DFT results

| formula | space group | system | method | remark | result |
|---|---|---|---|---|---|
| amorphous Al₂O₃ with 7.2 OH/nm² | - | reaction Ti(NMe2)4 → TiC8H24N4(H)* (in which the surface's O-H bond parts, with what it took from the surface in brackets; Ti(NMe2)4 = tetrakis(dimethylamido)titanium), 1.11 nm² periodic slab model | r2SCAN+rVV10 | one patch of a glass that a learned potential made; the slab has a lower form | length of the new N-H bond in the product 1.04 Å |
| the gas-phase ion-pair formation e⁻ + GeFI2 → GeFI⁺ + I⁻ + e⁻ | - | - | ωB97M-V//ωB97X-D3(BJ) | not checked against measurements | thermochemical threshold energy at 0 K 7.06 eV |
| isolated neutral Ca–Ba atom pair | - | lowest-lying state found, central collision (b = 0), energy in the centre-of-mass frame | scalar-relativistic CCSD(T) | not checked against measurements; less sure, as one determinant describes the pair poorly | distance of closest approach (at 3 eV) 2.442 Å |
| amorphous SiO2 with 4.1 F per nm² | - | reaction Ru(tmm)(CO)3 → Ru(tmm)(CO)2* + CO (Ru(tmm)(CO)3 = tricarbonyl(trimethylenemethane)ruthenium), 1.45 nm² cell, gas at 10 Pa | transition-state theory on optB88-vdW//r2SCAN+rVV10 | r2SCAN+rVV10 missed its lab check on sticking probabilities; a lower path may exist; one patch of a glass that a learned potential made; the slab has a lower form | log10 of the net rate per site in s⁻¹, ignoring competing reactions (150 °C) -15.0; log10 of the net rate per site in s⁻¹, ignoring competing reactions (250 °C) -12.1; log10 of the net rate per site in s⁻¹, ignoring competing reactions (350 °C) -10.0; log10 of the net rate per site in s⁻¹, ignoring competing reactions (450 °C) -8.6 |
| amorphous HfO₂ with 6.7 OH/nm² | - | reaction O-Hf(NMe2)3* + H2O → O-Hf(NMe2)2(OH)* + HNMe2 (co-reactant's ligand exchange; following O-H* + Hf(NMe2)4 → O-Hf(NMe2)3* + HNMe2; the grafted Hf is bonded to one O and one OH of the surface), 1.19 nm² simulation cell | r2SCAN+rVV10 | this method missed its lab check on barriers; a barrierless path may exist; one patch of a glass that a learned potential made; the barrier may be largely the molecule's release from another site | activation barrier (from the adsorbed state) 0.25 eV; transition-state energy (relative to the separated reactants) -0.62 eV; reverse barrier (from the adsorbed products) 0.83 eV; overall barrier (largest rise from any state to a later one, desorption included) 0.57 eV |
| wurtzite-type AlN with gadolinium substituted on 16.7% of the cation sites | - | (0001) film, 0% biaxial strain, Al₄₀Gd₈N₄₈ SQS cell, homogeneous polarization switching via the h-BN-like structure | r2SCAN+rVV10 | this method missed its lab check; real films switch at far lower fields | intrinsic coercive field from the path's steepest slope (forward) 36.2 MV/cm; intrinsic coercive field from the path's steepest slope (backward) 35.4 MV/cm |
| SiF on the Si/Ti-terminated C54 TiSi₂(131) surface (a < b < c setting) | - | - | rev-vdW-DF2 | this method missed its lab check; some starts fell apart, so it may be short-lived | formation energy (against HF(g), SiH4(g) and H2(g)) -1.95 eV |
| TS geometry for migration of atomic fluorine into the Al₃Sc(111) surface terminated by both Al and Sc | - | between the most stable absorbed states of F at depths ≤ 2.15 Å and 2.15–4.3 Å, at 1.1 atoms/nm² | rev-vdW-DF2 | - | height of F above the clean surface's top atoms -2.69 Å; distance from F to the nearest Al 1.89 Å; distance from F to the nearest Sc 2.20 Å; Bader charge of F -1.08 e |
| Si2N2O | Cmc21 | P on Si's site next to interstitial H, charge +1, spin 1/2, about C1 symmetry, nucleus: P with 1 O at 1.55 Å and 3 N at 1.64 Å, part of the defect, 3.09 Å from the atom with the most spin | HSE06 hybrid DFT | this charge is never the stable one; the isotropic part lacks core polarization | isotropic ³¹P hyperfine coupling a 0.46 MHz; axial ³¹P hyperfine coupling b (A∥ = a + 2b) 1.19 MHz |
| bcc Cs | - | after r2SCAN structural relaxation | r2SCAN + Boltzmann transport with a constant mean free path | this method missed its lab check | ordinary weak-field Hall coefficient at 295 K (negative if electron-like) -7.65 ×10⁻¹⁰ m³/C |
| the gas-phase dissociative ionization e⁻ + AlMe2(SiMe3) → AlMe2 + SiMe3⁺ + 2 e⁻ | - | - | B2GP-PLYP-D3(BJ)//ωB97X-D3(BJ) | not checked against measurements | thermochemical threshold energy at 0 K 9.07 eV |
| AlH2Cp adsorbed on Al/Rh-terminated RhAl(110) | - | - | optB88-vdW//rev-vdW-DF2 | the same calculation in rev-vdW-DF2 missed its lab check; some starts fell apart, so it may be short-lived | formation energy (against AlH2Cp(g)) -3.03 eV; formation energy (against Al(s), CH4(g) and H2(g)) 3.38 eV |
| amorphous oxide with a metal composition of In:Ga:Zn = 10:1:1 | - | O atom (bonded to 2 In and 1 Zn at 1.87 to 2.32 Å), defect-free, melt-quenched sample 1 | r2SCAN with semicore states | such values missed their lab check; a learned potential made the glass | quadrupole coupling C_Q of ¹⁷O 5.25 MHz |
| gas-phase reaction Mo(OMe)6 + H2O → Mo(OH)(OMe)5 + MeOH | - | - | ωB97M(2)//PBE0-D3(BJ) | not checked against measurements; the barrier from the reactants' complex may be much higher | activation enthalpy at 298 K (one step, from separated reactants) 58.0 kJ/mol |
| amorphous Si₃N₄ surface with 4.3 NH₂ nm⁻² and 4.3 NH nm⁻² | - | reaction [C2H2N3]* + Mo(CO)6 → [C2H2N3]Mo(CO)5* + CO at a full inhibitor layer of 1,2,4-triazole (bound by triazole + NH2* → C2H2N3* + NH3; 3.4 per nm²), less one molecule per cell,, 1.16 nm² periodic slab model | r2SCAN+rVV10 | not checked against measurements; its edge-sharing tetrahedra may be unusually reactive; one patch of a glass that a learned potential made; the slab has a lower form | transition-state energy (relative to the separated reactants) 0.61 eV; activation barrier (from the adsorbed state) 1.33 eV; reaction energy (from the separated reactants to the adsorbed products) -0.22 eV; reaction energy (from the separated reactants to the separated products) 0.05 eV |
| elementary step MoO₂Br₂* + Al* → MoO₂Br* + AlBr* on Mo(110) | - | - | r2SCAN+rVV10//rev-vdW-DF2 | this method puts whole depositions too far uphill | reaction energy (each species adsorbed separately) 0.32 eV |
| the aqueous cleavage of the Si-O bond of Si(CH=CH2)(OH)2-OSiH3 (a cluster model of a low-k film or a silane's monolayer) by H3PO4 | - | 3 further explicit waters, etchant at 1 mol/L, associative path | r2SCAN-D4/SMD//B3LYP-D4 | this method missed its lab check | Gibbs energy of the reactant complex relative to the separated reactants (25 °C) 12.9 kJ/mol; Gibbs energy of the first transition state relative to the separated reactants (Si-O forms, 25 °C) 50.8 kJ/mol; Gibbs energy of the first intermediate relative to the separated reactants (adduct, 25 °C) 46.4 kJ/mol; Gibbs energy of the second transition state relative to the separated reactants (H transfer, 25 °C) 72.2 kJ/mol; Gibbs energy of the second intermediate relative to the separated reactants (adduct, 25 °C) 63.4 kJ/mol; Gibbs energy of the product complex relative to the separated reactants (25 °C) 14.3 kJ/mol |
| Si(111), with one H on each top Si atom, after replacing 0.9 H per nm² by F | - | reaction H(surface) + HF(g) → F(surface) + H2(g), 1.15 nm² cell | HSE06//r2SCAN+rVV10 | r2SCAN+rVV10 missed its lab check on metals | mean reaction energy (from zero up to this coverage) -0.83 eV |
| the transition state of the gas-phase silylation MoF5 + SiH4 → Mo(SiH3)F4 + HF | - | doublet path | ωB97X-D3(BJ) | - | H-F distance (forming bond) 1.21 Å; H-F Mayer bond order (forming bond) 0.38 |
| InGaZnO₄ (amorphous, quench rate = 3 K/ps) | - | random O atom, non-defective | r2SCAN with half a core hole | such values missed their lab check; a learned potential made the glass | scatter (1σ) of the centroid of the O K-edge absorption (over 32 sites) 0.35 eV; centroid of the O K-edge absorption (over 528 to 548 eV, with 1 eV broadening, calibrated to ZnO's measured peak, mean over the 6 sites where it's bonded to 2 Ga and 1 Zn) 539.17 eV; centroid of the O K-edge absorption (over 528 to 548 eV, with 1 eV broadening, calibrated to ZnO's measured peak, mean over the 3 sites where it's bonded to 1 Ga and 2 Zn) 539.11 eV; centroid of the O K-edge absorption (over 528 to 548 eV, with 1 eV broadening, calibrated to ZnO's measured peak, mean over the 3 sites where it's bonded to 2 In, 1 Ga and 1 Zn) 538.67 eV; centroid of the O K-edge absorption (over 528 to 548 eV, with 1 eV broadening, calibrated to ZnO's measured peak, mean over the 3 sites where it's bonded to 3 In and 1 Ga) 538.66 eV; centroid of the O K-edge absorption (over 528 to 548 eV, with 1 eV broadening, calibrated to ZnO's measured peak, mean over the 3 sites where it's bonded to 1 In, 1 Ga and 1 Zn) 538.88 eV |
| aqueous oxidation of the Si-Si bond of SiH2(OH)-Si(GeH3)3 (a cluster model of SiGe) by peracetic acid | - | stepwise oxidation mechanism, 3 additional explicit waters, etchant concentration 1 mol/L | r2SCAN-D4/SMD//B3LYP-D4 | this method missed its lab check | Gibbs energy barrier at 25 °C (largest rise from the reactants or any minimum reached first) 60.0 kJ/mol; log10 of the Eyring rate per bond in s⁻¹ (25 °C, 1 mol/L of etchant) 2.3 |
| amorphous oxide with a metal composition of In:Ga:Zn = 1:1:4 | - | O atom (of those within 4 Å) whose 1s level changes most at interstitial H (charge -1) | LAK ΔSCF on r2SCAN geometries | not checked against measurements; a learned potential made the glass; some sites include a lasting rearrangement of the glass; most sites probably have a lower form | scatter (1σ) of the core-level O 1s binding-energy shift (over 16 sites) 0.56 eV |
| dissociative ionization of gaseous CFCl₂Br into CCl₂Br + F⁺ + 2 e⁻ by electron impact | - | - | B2GP-PLYP-D3(BJ)//ωB97X-D3(BJ) | this method's mean absolute error is over its lab check's limit | thermochemical threshold energy at 0 K 21.73 eV |
| overall reaction PtCl₂(CO)₂(g) + 4 SiH₃Cl(g) = PtSi(s) + 3 SiCl₂(g) + 2 CO(g) + 6 H₂(g) | - | - | r2SCAN+rVV10//rev-vdW-DF2 | this method missed its lab check, putting depositions too far uphill | electronic reaction energy 3.05 eV; reaction free energy with each gas at 1 bar (200 °C) -1.00 eV; reaction free energy with each gas at 1 bar (300 °C) -1.76 eV; reaction free energy with each gas at 1 bar (400 °C) -2.51 eV |
| amorphous In-Ga-Zn oxide (In:Ga:Zn = 3:1:1) | - | O atom (bonded to 1 In and 2 Ga; 3.77 Å from the defect) at interstitial H (charge +1; as a hydroxyl; nearest metals In at 2.6 Å, In at 2.7 Å, In at 2.8 Å, Ga at 2.8 Å and In at 3.0 Å) | LAK on r2SCAN geometries | such values missed their lab check; a learned potential made the glass | quadrupole coupling C_Q of ¹⁷O 4.35 MHz |
| amorphous RuO₂ film on Ru(0001) bearing 3.8 OH/nm² (model of the native oxide on Ru) | - | reaction [C4H12NSi]* + Ru(tmm)(CO)3 → [C4H12NSi]Ru(tmm)(CO)2* + CO (Ru(tmm)(CO)3 = tricarbonyl(trimethylenemethane)ruthenium) at a full inhibitor layer of bis(dimethylamino)dimethylsilane (bound by SiMe2(NMe2)2 + H* → SiC4H12N* + C2H7N; 1.9 per nm²), less one molecule per cell,, cell footprint 1.57 nm², gas pressure set to 10 Pa | transition-state theory on optB88-vdW//r2SCAN+rVV10 | not checked against measurements; an unconfirmed saddle; its electronic state is in doubt; one patch of a glass that a learned potential made; with estimated vibrations | log10 of the rate constant of the reaction from the adsorbed state in s⁻¹ (250 °C) -6.3 |
| •GeO_3 dangling-bond defect in the near-interface region of a nitrided GeO₂/Ge(001) stack | - | 5.1 Å into the amorphous GeO2 from interface 1, total charge 0, reaction: Ge• + H2 → Ge-H + H | HISS | one path at one site in one model; a doubtful saddle; no saddle lies above both ends; not checked against measurements | forward barrier 0.82 eV |
| clean (0001) face of hexagonal-phase La₂O₃ | - | reaction La* + 3 HCl(g) + 2 PMe3(g) → La vacancy holding 3 H + LaCl3(PMe3)2(g) at a top La atom (originally bonded to 6 O), in-plane supercell area: 1.20 nm2 | rev-vdW-DF2//r2SCAN+rVV10 | not checked against measurements; the last uptake includes an O atom's return to its site | overall reaction energy per atom removed -2.93 eV |
| gaseous SiCl2(NCO)⁻ | - | singlet, anion of: dichloro(isocyanato)silicon | ωB97X-D3(BJ) | - | Si-Cl distance (center to ligand) 2.191 Å; Si-N distance 1.810 Å; Cl-Si-Cl angle 98 degrees; Cl-Si-N angle 96 degrees |
| one Zn atom on free-standing graphene with a Stone-Wales defect | - | where it lands | r2SCAN+rVV10 | - | Bader charge of Zn 0.03 e; Hirshfeld moment of Zn 0.00 μB; net spin moment 0 μB; shortest Zn-C distance 3.39 Å |
| intermetallic Al₃Nb | #139 | substitutional Cl on the Al site, D0_22-ordered, aluminum site at Wyckoff 2b | RPBE | not checked against measurements | formation energy relative to that of Cl's most stable site (extreme Al-rich limit, where a native defect costs no energy) 2.87 eV; formation energy relative to that of Cl's most stable site (extreme Nb-rich limit, where a native defect costs no energy) 0.04 eV; formation energy relative to that of Cl's most stable site (chemical potentials midway between their two extremes) 0.96 eV |
| rock salt MgO | - | substitutional C on the O site, 1E20 defects/cm3 of charge +4, C shifted off its lattice site (interstitial-like, adjacent vacancy), phonon scattering by carriers not included | r2SCAN + T-matrix and Boltzmann transport | this method missed its lab check on dopants that give free carriers; the defect's scattering is probably a little low | reduction of the lattice thermal conductivity at 300 K 39 %; added thermal resistivity at 300 K 12 m K/kW |